Simulation summary

1. trigonal IrNiCoCu (P3m1): LDA average DOS within approximately ±0.2 eV of the Fermi level 1.190 states/eV per atom, Fermi-surface average of v_F 2.484 10⁵ m/s, spin polarization ratio near the Fermi energy -27.40 %, maximum site-projected spin moment 1.611 μB
2. tetragonal Au9InSn2 (P4/mmm): PBEsol theoretical bandgap 0.00 eV